r2SCAN predicts that AsBa<sub>4</sub>BrTe<sub>2</sub> [I4/mmm] (at the lattice parameters of Ba<sub>4</sub>SbTe<sub>2</sub>Br) has a c<sub>33</sub> of 48.39 GPa, a c<sub>44</sub> of 12.00 GPa, a ν<sub>VRH</sub> of 0.234, a polycrystalline longitudinal elastic wave velocity v<sub>l</sub> of 3.146 km s⁻¹, a polycrystalline transverse sound velocity of 1.853 km s⁻¹ and a Debye temperature derived from elastic moduli of 174.1 K.
rVV10 gives nickel disulfide (NiS<sub>2</sub>) [P6<sub>3</sub>mc] a c<sub>33</sub> of 49.65 GPa, a c<sub>44</sub> of 7.90 GPa and a ν<sub>VRH</sub> of 0.322.
PBEsol predicts that As<sub>5</sub>Cu<sub>4</sub>Y<sub>2</sub> [I4/mmm] has a c<sub>33</sub> of 135.3 GPa, a c<sub>44</sub> of 51.22 GPa, a ν<sub>VRH</sub> of 0.299, a polycrystalline longitudinal elastic wave velocity v<sub>l</sub> of 4.844 km s⁻¹, a polycrystalline transverse sound velocity of 2.594 km s⁻¹ and a Debye temperature derived from elastic moduli of 334.0 K.
PBEsol predicts that Ag<sub>3</sub>Ta<sub>2</sub> [I4/mmm] has a c<sub>33</sub> of 217.7 GPa, a c<sub>44</sub> of 88.06 GPa, a ν<sub>VRH</sub> of 0.364, a polycrystalline longitudinal elastic wave velocity v<sub>l</sub> of 4.128 km s⁻¹, a polycrystalline transverse sound velocity of 1.908 km s⁻¹ and a Debye temperature derived from elastic moduli of 249.8 K.
PBEsol gives Ge<sub>2</sub>Nb<sub>2</sub>W [P4/mbm] a c<sub>33</sub> of 276.6 GPa, a c<sub>44</sub> of 136.6 GPa, a ν<sub>VRH</sub> of 0.285, a polycrystalline longitudinal elastic wave velocity v<sub>l</sub> of 5.706 km s⁻¹, a polycrystalline transverse sound velocity of 3.127 km s⁻¹ and a Debye temperature derived from elastic moduli of 412.9 K.
r2SCAN predicts that Ir<sub>8</sub>Si [I4/mmm] (at the lattice parameters of Ni<sub>8</sub>Si) has a c<sub>33</sub> of 1586 GPa, a c<sub>44</sub> of 596.2 GPa, a ν<sub>VRH</sub> of 0.349, a polycrystalline longitudinal elastic wave velocity v<sub>l</sub> of 7.982 km s⁻¹, a polycrystalline transverse sound velocity of 3.842 km s⁻¹ and a Debye temperature derived from elastic moduli of 588.1 K.
HSEsol gives NiPd<sub>2</sub>Sn [P4/mmm] a c<sub>33</sub> of 270.4 GPa, a c<sub>44</sub> of 82.34 GPa, a ν<sub>VRH</sub> of 0.326, a polycrystalline longitudinal elastic wave velocity v<sub>l</sub> of 5.057 km s⁻¹, a polycrystalline transverse sound velocity of 2.568 km s⁻¹ and a Debye temperature derived from elastic moduli of 351.8 K.
r2SCAN predicts that Ge<sub>2</sub>MoZr<sub>2</sub> [P4/mbm] (at the lattice parameters of Ti<sub>2</sub>MoGe<sub>2</sub>) has a c<sub>33</sub> of 397.9 GPa, a c<sub>44</sub> of 195.6 GPa, a ν<sub>VRH</sub> of 0.271, a polycrystalline longitudinal elastic wave velocity v<sub>l</sub> of 7.242 km s⁻¹, a polycrystalline transverse sound velocity of 4.059 km s⁻¹ and a Debye temperature derived from elastic moduli of 538.8 K.
HSE06 gives Ba5Bi2OTe [P4/mmm] a c<sub>33</sub> of 56.66 GPa, a c<sub>44</sub> of 15.04 GPa, a ν<sub>VRH</sub> of 0.255, a polycrystalline longitudinal elastic wave velocity v<sub>l</sub> of 3.150 km s⁻¹, a polycrystalline transverse sound velocity of 1.806 km s⁻¹ and a Debye temperature derived from elastic moduli of 175.7 K.
PBEsol predicts that Mo<sub>3</sub>NiRh<sub>2</sub> [P-6m2] has a c<sub>33</sub> of 487.3 GPa, a c<sub>44</sub> of 122.2 GPa, a ν<sub>VRH</sub> of 0.351, a polycrystalline longitudinal elastic wave velocity v<sub>l</sub> of 5.996 km s⁻¹, a polycrystalline transverse sound velocity of 2.870 km s⁻¹ and a Debye temperature derived from elastic moduli of 399.8 K.
rVV10 gives MoS<sub>3</sub>SeTi [R3m] a c<sub>33</sub> of 51.19 GPa, a c<sub>44</sub> of 10.42 GPa and a ν<sub>VRH</sub> of 0.276.
PBEsol gives Hf3Ru4Al [R-3m] a c<sub>33</sub> of 340.6 GPa, a c<sub>44</sub> of 110.6 GPa, a ν<sub>VRH</sub> of 0.296, a polycrystalline longitudinal elastic wave velocity v<sub>l</sub> of 5.248 km s⁻¹, a polycrystalline transverse sound velocity of 2.824 km s⁻¹ and a Debye temperature derived from elastic moduli of 374.6 K.
PBEsol gives Sc3HfAg4 [P4/mmm] a c<sub>33</sub> of 118.9 GPa, a c<sub>44</sub> of 48.68 GPa and a ν<sub>VRH</sub> of 0.379.
r2SCAN gives Al<sub>2</sub>GeMgN<sub>4</sub> [I-42m] a c<sub>33</sub> of 255.5 GPa, a c<sub>44</sub> of 169.3 GPa, a ν<sub>VRH</sub> of 0.258, a polycrystalline longitudinal elastic wave velocity v<sub>l</sub> of 9.297 km s⁻¹, a polycrystalline transverse sound velocity of 5.312 km s⁻¹ and a Debye temperature derived from elastic moduli of 789.5 K.
PBEsol predicts that Ce2Rh3Al [R-3m] has a c<sub>33</sub> of 273.7 GPa, a c<sub>44</sub> of 16.63 GPa and a ν<sub>VRH</sub> of 0.367.
PBEsol predicts that FePd<sub>2</sub>Sc<sub>4</sub>Zn [R-3m] has a c<sub>33</sub> of 177.1 GPa, a c<sub>44</sub> of 46.20 GPa, a ν<sub>VRH</sub> of 0.326, a polycrystalline longitudinal elastic wave velocity v<sub>l</sub> of 5.215 km s⁻¹, a polycrystalline transverse sound velocity of 2.653 km s⁻¹ and a Debye temperature derived from elastic moduli of 345.4 K.